* ZrNi4P2 (P42/mnm): r²SCAN cell volume per atom 12.0 Å³/atom
* Ti$_3$Cu$_2$ (P4/nmm): r²SCAN enthalpy of formation -0.11 eV per atom
* β-NaFeO2-type MgSnN$_2$: strained cells' levels (r²SCAN, without spin-orbit coupling) CBM deformation potential E$_{def}$ 2.0 eV
* CrAl$_7$(2 0 1) surface (Cmmm): r²SCAN specific surface energy 1.12 J/m²